DFT results

vdW-DF-cx predicts that a two-dimensional crystal of In3GaTe2Se2 (remark: doubtful) has an electron affinity of 4.58 eV.

HISS gives the (11-20) surface of RbGaSbH (P3m1) (8.7 Å film) an electron affinity of 2.42 eV.

r²SCAN gives the (010) surface of In2AlAs3 (Imm2) (12.6 Å film) an electron affinity of 3.90 eV.

HSE predicts that a (110)-cut slab of B4CO4 (roughly 12 angstroms thick, using the ordered phase's crystallographic axes, outermost oxygen atoms replaced by selenium) has an electron affinity of 3.41 eV.

r²SCAN gives a (10-10)-oriented surface of MgCdZnSe3 (P63mc) (thickness t = 10.8 Å) an electron affinity of 3.88 eV.

HSE predicts that a (11-20)-oriented surface of InAu2SbBi2 (R3m) (thickness t = 4.7 Å) has an electron affinity of 3.99 eV.

GGA-PBEsol predicts that a (010)-oriented surface of thallium(I) fluoride (TlF) (Pmmn) (thickness t = 13.3 Å) has an electron affinity of 2.92 eV.

HSE03 gives a (001)-oriented surface of Ga2Al3N5 (I4/mmm) (thickness t = 10.3 Å) an electron affinity of 1.81 eV.

r²SCAN predicts that the (010) surface of Cd2ZnTe3 (Cc) (20.2 Å film) has an electron affinity of 3.88 eV.

GGA-PBEsol gives the (100) surface of InAl4PSb4 (I-4) (19.2 Å film) an electron affinity of 4.29 eV.

HSE gives a (11-20)-oriented surface of CsCaSbBr6 (P312) (thickness t = 3.7 Å) an electron affinity of 3.84 eV.

WC gives the (100) surface of Cs2HfCl4Br2 (C2/m) (19.1 Å film) an electron affinity of 2.40 eV.

r²SCAN gives the (11-20) surface of Cd4ZnSe2Te3 (R3m) (6.6 Å film) an electron affinity of 3.77 eV.

r²SCAN predicts that a (100)-oriented surface of Ag3PSe4 (Pmn21) (thickness t = 15.7 Å) has an electron affinity of 4.28 eV.

optB88-vdW predicts that a two-dimensional crystal of Hf2PtSe4Te2 (Cm) (1 ML) (remark: doubtful) has an electron affinity of 4.71 eV.

GGA-PBEsol gives a (010)-oriented surface of HgZnS2 (Cm) (thickness t = 5.9 Å) an electron affinity of 4.30 eV.